PBEsol gives SnMg$_{2}$S$_{3}$ (P$\bar{3}$m1) a lowest optical phonon at the zone centre (negative if imaginary) of 74.87 cm⁻¹, a mean electronic relative permittivity of 8.527, a mean linear thermal expansion coefficient at 300 K of 16.90 10⁻⁶/K, a thermal expansion coefficient across the c axis at 300 K of 13.04 10⁻⁶/K, a thermal expansion coefficient along the c axis at 300 K of 24.63 10⁻⁶/K and a mean Grüneisen parameter at 300 K of 1.854.
PET-OMAD-S (machine-learned potential) gives BaLi$_{4}$P$_{2}$ (R$\bar{3}$m) a lowest optical phonon at the zone centre (negative if imaginary) of 90.49 cm⁻¹, a mean lattice thermal conductivity at 300 K of 3.000 W/(m K), a lattice thermal conductivity across the c axis at 300 K of 3.115 W/(m K), a lattice thermal conductivity along the c axis at 300 K of 2.769 W/(m K) and a mean lattice thermal conductivity at 300 K with a single isotope of each element of 3.039 W/(m K).
MACE-MPA-0 (machine-learned potential) predicts that InGa$_{2}$B$_{2}$P$_{5}$ (Cm) has a lowest optical phonon at the zone centre (negative if imaginary) of 66.52 cm⁻¹.
N12 gives copper(I) tetracyanoborate (P$\bar{4}$3m) a lowest optical phonon at the zone centre (negative if imaginary) of 101.5 cm⁻¹, a mean electronic relative permittivity of 2.947, a long-wavelength refractive index (mean over directions) of 1.717 and a birefringence (extraordinary less ordinary index) of 0.000.